Calculated properties

compound  functional  remark  harmonic free energy of adsorption at 10 Pa (200 °C) [eV]  harmonic free energy of adsorption at 10 Pa (300 °C) [eV]  harmonic free energy of adsorption at 10 Pa (400 °C) [eV]
SiH3F surface species on NiSi(010) with Ni and Si in the outermost layer (axis lengths b < a < c)  r²SCAN+rVV10//rev-vdW-DF2  the same calculation in rev-vdW-DF2 missed its lab check on binding energies  0.10  0.35  0.60
CH3C(CH2)NH2_ads on platinum (111)  r²SCAN+rVV10//rev-vdW-DF2  the same calculation in rev-vdW-DF2 missed its lab check on binding energies  -0.94  -0.63  -0.33